- Nb2Se5 (C2/c): PBEsol volume 22.9 Å³/atom
- ordered LaMn2Al1.5Ga0.5C (I4mm): MACE-MPA-0 (machine-learned potential) shear modulus (Hill average) 73.12 GPa, Young's modulus (Hill average) 178.0 GPa, highest zone-centre vibration of the computed cell 511.1 cm⁻¹, energy of mixing from LaMn2Al2C and LaMn2Ga2C in the P4/mmm structure -0.644 meV/atom, Poisson's ratio (Hill average) 0.217, longitudinal speed of sound in a polycrystal 5.766 km/s